Simulation summary

Formula  Symmetry  Method  Electron effective mass [m0]
KAgScCl6  C2  r2SCAN+rVV10  15.00
BaSn2F6  C2/c  r2SCAN  1.30
(N2H5)(N5)  P21/c  r2SCAN+rVV10  2.60
BaIrF6  R-3m  r2SCAN  39.00